reaction MoH2(EtCp)2* → MoH2(cyclo[C(CH2CH2)CHCHCHCH])(EtCp)* + H* on Mo(110); harmonic transition-state theory on r2SCAN+rVV10//rev-vdW-DF2 (remark: the same calculation in rev-vdW-DF2 missed its lab check on barriers; an adsorbate's ring lies on the surface, and has nearly left its metal; it probably has a faster way to split); log10 k_fwd (s⁻¹) at 200 °C 6.2; log10 k_fwd (s⁻¹) at 300 °C 7.2; log10 k_fwd (s⁻¹) at 400 °C 8.0; log₁₀(k_−1/s⁻¹), reverse step, per site with θ = 1 for each reacting adsorbate, T = 300 °C 2.1
initially bare cubic TaN(100), then modified (added Cl: 10.4 per nm²), recoil ejection of Cl from the surface, Cl recoil perpendicular to and away from the surface, outermost site, 1 Cl–Ta surface bond, cell area 0.77 nm², 0 K; r2SCAN molecular dynamics (remark: not checked against measurements; may be off, as the trajectory didn't conserve energy well; the fragment may still share charge with the slab where its flight was stopped; r2SCAN probably overstates the slab's magnetism); threshold energy for recoil ejection 5.11 eV; Eth(recoil)/E_removal(frozen atoms) 1.07
clean Ni(111), ordered monolayer of the alkyne C14H26 (R-C≡CH → RCC* + ½ H2, R = dodecyl), grafting density 4.81 molecules/nm², 1 per simulation cell; r2SCAN+rVV10 on rev-vdW-DF2 geometries (remark: not checked against measurements); monolayer formation energy per molecule from the uncoated substrate and the vapor (negative values favorable) -2.90 eV; substrate workfunction (WF) before SAM deposition 5.02 eV
splitting of surface-bound MoF₆ into adsorbed MoF₅ and one fluorine adatom on the silicon-terminated (110) face of Mo₃Si precovered with 7.4 chlorine atoms per square nanometer, A = 1.35 nm²; rev-vdW-DF2 (remark: this method missed its lab check on clean surfaces' barriers; the layer rearranges into a higher form than its reference, and a lower one may exist; it binds differently on the clean surface); ΔETS relative to the clean surface (gas-phase reference for both) 0.77 eV